[ωB97X-D3(BJ)] the reactant complex of the gas-phase protolysis MoCl5 + PH3 → Mo(PH2)Cl4 + HCl, doublet: Mo-Cl distance (bond that the reaction breaks) = 2.30 Å, Mo-Cl Mayer bond order (bond that the reaction breaks) = 1.07, H-P distance (bond that the reaction breaks) = 1.40 Å, H-P Mayer bond order (bond that the reaction breaks) = 0.95, Mo-P distance (bond that the reaction forms) = 2.53 Å, Mo-P Mayer bond order (bond that the reaction forms) = 0.70
[ωB97X-D3(BJ)] reaction intermediate of MoO2Cl2 + BBr3 → MoO2BrCl + BBr2Cl (ligand exchange, gas phase), total spin 0, having both the existing and the new bonds: Mo-Cl distance (bond that the reaction breaks) = 2.58 Å, Mo-Cl Mayer bond order (bond that the reaction breaks) = 0.53, B-Br distance (bond that the reaction breaks) = 2.13 Å, B-Br Mayer bond order (bond that the reaction breaks) = 0.75, Mo-Br distance (bond that the reaction forms) = 2.57 Å, Mo-Br Mayer bond order (bond that the reaction forms) = 0.69
[ωB97X-D3(BJ)] the gas-phase ligand exchange MoH3Cl2 + AlH3 → MoH4Cl + AlH2Cl: Mo-Cl distance (reacting bond in the first reactant) = 2.22 Å, Mo-Cl Mayer bond order (reacting bond in the first reactant) = 1.10, Hirshfeld charge on the Mo in the first reactant = 0.53 e, Al-H distance (reacting bond in the second reactant) = 1.59 Å, Al-H Mayer bond order (reacting bond in the second reactant) = 0.95, Hirshfeld charge on the Al in the second reactant = 0.49 e
[ωB97X-D3(BJ)] the gas-phase ligand exchange Mo(CH2CHCH2)Cp(CO)2 + Al(CH3)2Cl → MoCpCl(CO)2 + Al(CH2CHCH2)(CH3)2: Mo-Cl distance (new bond in the first product) = 2.31 Å, Mo-Cl Mayer bond order (new bond in the first product) = 0.99, Hirshfeld charge on the Mo in the first product = 0.41 e, Al-C distance (new bond in the second product) = 2.00 Å, Al-C Mayer bond order (new bond in the second product) = 1.48, Hirshfeld charge on the Al in the second product = 0.49 e
[ωB97X-D3(BJ)] the transition state of the gas-phase abstraction MoCl4 + SiCl3 → MoCl3 + SiCl4, quartet path: Mo-Cl distance (breaking bond) = 2.35 Å, Mo-Cl Mayer bond order (breaking bond) = 0.73, Si-Cl distance (forming bond) = 2.34 Å, Si-Cl Mayer bond order (forming bond) = 0.61
[ωB97X-D3(BJ)] protonolysis reaction Mo(NH2)2Cl3(g) + NH3(g) → Mo(NH2)3Cl2(g) + HCl(g): Mo-Cl distance (reacting bond in the first reactant) = 2.30 Å, Mo-Cl Mayer bond order (reacting bond in the first reactant) = 1.10, Hirshfeld charge on the Mo in the first reactant = 0.72 e, H-N distance (reacting bond in the second reactant) = 1.01 Å, H-N Mayer bond order (reacting bond in the second reactant) = 1.00
[ωB97X-D3(BJ)] the gas-phase ligand exchange MoO2Br2 + TiCl4 → MoO2BrCl + TiBrCl3: Mo-Cl distance (new bond in the first product) = 2.24 Å, Mo-Cl Mayer bond order (new bond in the first product) = 1.00, Hirshfeld charge on the Mo in the first product = 0.86 e, Ti-Br distance (new bond in the second product) = 2.30 Å, Ti-Br Mayer bond order (new bond in the second product) = 1.21, Hirshfeld charge on the Ti in the second product = 0.39 e